diffusion of N interstitials along the Σ5 (310) symmetric tilt boundary with [001] tilt axis in CsCl-type RuAl | PBEsol (remark: not checked against measurements) | E_segr vs the same defect in bulk RuAl (<0 = bound): -0.69 eV